Simulation summary

Formula & Space group & experimental value & Functional & Remark & ΔE$_{f}$ [eV per atom] \\
\hline
CsKH$_{2}$Br$_{4}$ & I422, #97 & - & WC & - & -1.3 \\
Na$_{2}$Li$_{2}$NpO$_{5}$ & Cm, #8 & - & GGA-PBEsol & - & -2.3 \\
Ba$_{2}$Cu$_{3}$O$_{5}$ & Cmmm, #65 & - & GGA-PBEsol & - & -1.5 \\
A15 trivanadium silicide & - & formation enthalpy = -36.9 kcal/mol (298 K) & PET-OMat-S (machine-learned potential) & - & -0.5 \\
Sc$_{6}$CN$_{2}$ & C2/m, #12 & - & HSE & doubtful: it includes the strain energy of another functional's geometry & -1.1 \\
ScIn$_{2}$Se$_{4}$ & R$\bar{3}$m, #166 & - & LDA & doubtful: it includes the strain energy of another functional's geometry & -0.8 \\
Ti$_{6}$CrMn$_{3}$Ir$_{2}$ & Amm2, #38 & - & r²SCAN & - & -0.5 \\
CoAsO$_{4}$ & Imma, #74 & - & GGA-PBEsol & - & -1.2 \\
KGeO$_{6}$I & P312, #149 & - & LDA & doubtful: it includes the strain energy of another functional's geometry & -1.3 \\
MgScPd$_{5}$Pt & I2$_{1}$2$_{1}$2$_{1}$, #24 & - & LDA & doubtful: it includes the strain energy of another functional's geometry & -0.7 \\
La$_{3}$LuO$_{4}$Bi$_{4}$S$_{8}$ & I4mm, #107 & - & r2SCAN+D3(BJ) & - & -2.0 \\
GaSn2Bi & I-42d & - & GGA-PBEsol & - & 0.1 \\
SrMg$_{5}$Se$_{5}$S & Cm, #8 & - & SCAN+rVV10 & doubtful: it includes the strain energy of another functional's geometry & -1.6 \\
Ca$_{6}$HfS$_{8}$ & Fm$\bar{3}$m, #225 & - & HSE & - & -2.2 \\
Cs2SnZn2Te4 & C2/m & - & r2SCAN+SOC & doubtful: it includes the strain energy of another functional's geometry & -0.8 \\
BaIr$_{2}$BAs & I4mm, #107 & - & LDA & doubtful: it includes the strain energy of another functional's geometry & -0.5 \\
Cu$_{4}$La$_{3}$SbO$_{4}$S$_{2}$Se$_{2}$ & I4mm, #107 & - & r²SCAN & - & -1.9 \\
CaNbVO$_{6}$ & Cm, #8 & - & LDA & doubtful: it includes the strain energy of another functional's geometry & -3.1 \\
Ag$_{2}$Ga$_{2}$S$_{3}$O & C2, #5 & - & r²SCAN & - & -0.8 \\
In4Al2P2SbAs3 & Pm & - & PET-OMAD-S (machine-learned potential) & - & -0.2 \\
Sc$_{2}$Co$_{2}$Si & C2/c, #15 & - & HSE & doubtful: it includes the strain energy of another functional's geometry & -0.4 \\
PtPd3Cu3 & R-3 & - & r2SCAN+D3(BJ) & doubtful: it includes the strain energy of another functional's geometry & -0.1 \\
Ru$_{4}$FeGa$_{5}$ & P4/mmm, #123 & - & HSE & doubtful: it includes the strain energy of another functional's geometry & -0.4 \\
AuInTe$_{2}$ & I$\bar{4}$2m, #121 & - & HSE & - & -0.3 \\